Calculated properties

[PBEsol] tetragonal Sc2FeGaC (P4/mmm): lowest ω_opt(Γ) (< 0 if imaginary) = 54.64 cm⁻¹